Simulation summary

* breaking of the Al–O bond in the [Al(OH)3-OSi(OH)3]⁻ cluster model of aluminum silicate by aqueous HF2⁻, 3 added explicit waters, c(etchant) = 1 mol/L, via initial addition of the new group to the metal: LC-ωPBE-D3(BJ)/SMD//B3LYP-D4 (remark: this method missed its lab check; continuum solvation is poor at so high a charge; includes the metal's uptake of water; the metal may hold too few waters; forms with a further bridge, which can be much lower, were left out) Gibbs energy of the product complex relative to the separated reactants (25 °C) -7.4 kJ/mol
* silicon–carbon bond cleavage by HF under aqueous conditions for SiC or SiCO modeled as the cluster SiF3-CH(SiH3)2, 3 additional explicit water molecules, 1 M etchant, associative mechanism: DLPNO-CCSD(T)/CBS//B3LYP-D4 plus ωB97M-V/SMD solvation (remark: this method missed its lab check) Gibbs energy of the product complex relative to the separated reactants (25 °C) -65.3 kJ/mol
* reaction of HF with In(OH)2(H2O)–PH2 (model compound for InP) that cleaves the In–P linkage in aqueous solution, 2 added explicit waters, c(etchant) = 1 mol/L, via initial addition of the new group to the metal: PBE0-D3(BJ)/SMD//B3LYP-D4 (remark: this method missed its lab check; includes the metal's uptake of water; the metal may hold too few waters) Gibbs energy of the product complex relative to the separated reactants (25 °C) 26.7 kJ/mol
* the aqueous cleavage of the Zn-O bond of Zn(OH)(H2O)2-OGa(OH)2(H2O) (a cluster model of an oxide of In, Ga, Zn or Sn, such as IGZO or ITO) by water, 3 further explicit waters, in pure water, hydrolysis: PBE0-D3(BJ)/SMD//B3LYP-D4 (remark: this method missed its lab check; includes the metal's uptake of water; the metal may hold too few waters; forms with a further bridge, which can be much lower, were left out) Gibbs energy of the product complex relative to the separated reactants (25 °C) 2.7 kJ/mol
* aqueous cleavage of the Zn-O bond of Zn(OH)(H2O)2-OGa(OH)2(H2O) (a cluster model of an oxide of In, Ga, Zn or Sn, such as IGZO or ITO) by acid hydrolysis with H3O⁺, 3 extra explicit H2O, [etchant] = 1 M, hydrolysis pathway: LC-ωPBE-D3(BJ)/SMD//B3LYP-D4 (remark: this method missed its lab check; includes the metal's uptake of water; the metal may hold too few waters; forms with a further bridge, which can be much lower, were left out) Gibbs energy of the product complex relative to the separated reactants (25 °C) -33.4 kJ/mol
* aqueous cleavage of the In-O bond of In(OH)2(H2O)-OGa(OH)2(H2O) (a cluster model of an oxide of In, Ga, Zn or Sn, such as IGZO or ITO) by H2O2 (keeping its O-O bond), 3 added explicit waters, c(etchant) = 1 mol/L, via initial addition of the new group to the metal: r²SCAN-D4/SMD//B3LYP-D4 (remark: this method missed its lab check; includes the metal's uptake of water; the metal may hold too few waters; forms with a further bridge, which can be much lower, were left out) Gibbs energy of the product complex relative to the separated reactants (25 °C) -41.3 kJ/mol
* water-induced Si–Ge bond scission in aqueous SiF3-GeH3 (a molecular model of SiGe), 3 additional explicit water molecules, pure water, associative mechanism: PBE0-D3(BJ)/SMD//B3LYP-D4 (remark: this method missed its lab check) Gibbs energy of the product complex relative to the separated reactants (25 °C) -67.3 kJ/mol
* aqueous cleavage of the Si-O bond of SiF-O at a corner of the prism Si6O9, on the edge between its two triangles, whose other corners bear H (a cluster model of SiO2) by H3PO4, 3 additional explicit water molecules, 1 M etchant, associative mechanism: ωB97M-V/C-PCM//B3LYP-D4 (remark: this method missed its lab check) Gibbs energy of the product complex relative to the separated reactants (25 °C) 29.1 kJ/mol
* reaction of H3PO4 with In(OH)2(H2O)–SbH2 (model compound for InSb) that cleaves the In–Sb linkage in aqueous solution, 3 added explicit waters, c(etchant) = 1 mol/L, via initial addition of the new group to the metal: ωB97M-V/C-PCM//B3LYP-D4 (remark: this method missed its lab check; includes the metal's uptake of water; the metal may hold too few waters) Gibbs energy of the product complex relative to the separated reactants (25 °C) -9.0 kJ/mol
* Si–O bond cleavage in Si(OSiH3)3-OH (SiO2 cluster model) by HO2⁻ in aqueous solution with the anion's O–O bond left intact, 3 additional explicit water molecules, 1 M etchant, associative mechanism: LC-ωPBE-D3(BJ)/SMD//B3LYP-D4 (remark: this method missed its lab check) Gibbs energy of the product complex relative to the separated reactants (25 °C) 20.6 kJ/mol
* aqueous cleavage of the Si-H bond of SiH2(NH2)-H (a cluster model of hydrogen-rich nitride or polysilazane) by HF, 3 additional explicit water molecules, 1 M etchant, associative mechanism: DLPNO-CCSD(T)/CBS//B3LYP-D4 plus ωB97M-V/SMD solvation (remark: this method missed its lab check) Gibbs energy of the product complex relative to the separated reactants (25 °C) -127.7 kJ/mol